First-principles data

Compound & Symmetry & Case & Method & Remark & Result \\
\hline
CrRu5 & Cm & neutral Ru vacancy (site 2 of 5), 36-atom cell & SCAN+rVV10 & - & density of states within about 0.4 eV of the Fermi energy 0.887 states/eV per atom \\
Cr3Si-type Ti$_3$Pt & - & platinum-site beryllium (BePt), on 1 of 8 sublattice sites & r²SCAN & - & length of lattice vector a 5.018 Å; ⟨d$_{NN}$⟩ (dopant site, 12-fold coordination) 2.804 Å; relative change in volume per atom -0.453 % \\
(100) monoclinic Sc$_3$AsTe surface & No. 11 & 6.4-Å-thick slab & DFT-LDA & - & density of states within about 0.2 eV of the Fermi energy 1.353 states/eV per atom \\
monoclinic Y$_2$ZnO$_4$ & No. 12 & yttrium-site hafnium (HfY) (site 2 of 2), on 1 of 8 sublattice sites & GGA-PBEsol & doubtful: two programs disagree under PBEsol & energy of substitution 0.88 eV \\